{"compound": "CaFeGe2Ir", "space_group": "I-4m2", "method": "r2SCAN", "magnetic moment [μB per atom]": 0.55}
{"compound": "AuLi2S2", "space_group": "I4/mmm", "method": "r2SCAN+D3(BJ)", "density [g/cm³]": 5.086, "mean distance to the nearest neighbour [Å]": 2.345, "lattice constant a [Å]": 3.497, "mean distance from the Li site to its 4 nearest neighbours [Å]": 2.489}
{"compound": "iron(II) oxide (FeO)", "space_group": "P63/mmc", "method": "PBEsol", "remark": "doubtful", "magnetic moment [μB per atom]": 2.00}
{"compound": "cubic Laves phase uranium dialuminide", "system": "+2.4% uniaxial deformation along [001], cell otherwise fixed", "method": "PET-OMat-S (machine-learned potential)", "remark": "without LO-TO splitting", "highest zone-center phonon [cm⁻¹]": 409}